DFT results

| crystal | space group | system | method | off-center displacement of F [angstrom] |
|---|---|---|---|---|
| Ru | P63/mmc, hexagonal | C-F pair, with C interstitial and F substituting off-center for Ru,, 96-site supercell, 4.79 Å apart, sharing no host neighbours, C beside 6 Ru, F beside 3 Ru | DFT (r2SCAN) | 0.71 |